formula & system & method & remark & energy of molecular adsorption, with negative values meaning bound [eV] \\
\hline
methylated amorphous SiO2 with 2.8 Si-CH3/nm² and 1.4 OH/nm² (model of SiOCH) & H2 adsorbed on a full inhibitor layer of bis(dimethylamino)dimethylsilane (bound by SiMe2(NMe2)2 + H* → SiC4H12N* + C2H7N; 0.7 per nm²), 1.45 nm² cell & optB88-vdW//r²SCAN+rVV10 & r2SCAN+rVV10 missed its lab check on layers' densities and losses; one patch of a glass that a learned potential made; the slab may have a lower form & -0.08 \\